bare monoclinic ZrO2(-111), ordered monolayer of the carboxylic acid C12H24O2 (R-COOH → RCOO* + H*, R = undecyl, H* on a surface anion), 4.51 molecules per nm², 2 per cell
functional: r²SCAN+rVV10 on rev-vdW-DF2 geometries
remark: this kind of calculation missed its lab check; such changes were mostly too negative
work function shift relative to the uncoated surface, from the vacuum potential step in the absence of band bending: -1.23 eV

bare wurtzite ZnO(101̄0), ordered monolayer of the thiol C12H23F3S (R-SH → RS* + H*, R = 12,12,12-trifluorododecyl, H* on a surface anion), coverage 2.98 molecules nm⁻², 1 per surface cell
functional: optB88-vdW on rev-vdW-DF2 geometries
remark: this kind of calculation missed its lab check; such changes were mostly too negative
work function shift relative to the uncoated surface, from the vacuum potential step in the absence of band bending: -0.56 eV

Si(110), with one H on each top Si atom, ordered monolayer of the alkyne C10H18 (Si-H* + R-C≡CH → Si-CH=CHR*, R = octyl), 3.19 molecules per nm², 2 per cell
functional: r²SCAN+rVV10 on rev-vdW-DF2 geometries
remark: this kind of calculation missed its lab check; such changes were mostly too negative
work function shift relative to the uncoated surface, from the vacuum potential step in the absence of band bending: -0.78 eV

clean (110) facet of RuAl, ordered monolayer of the carboxylic acid C3H6O2 (R-COOH → RCOO* + ½ H2, R = ethyl), coverage 3.19 molecules nm⁻², 2 per surface cell
functional: optB88-vdW on rev-vdW-DF2 geometries
remark: this kind of calculation missed its lab check; r2SCAN+rVV10's magnetism here may be an artefact; such changes were mostly too negative; noisy by about 0.05 eV
ΔWF upon coating: -1.01 eV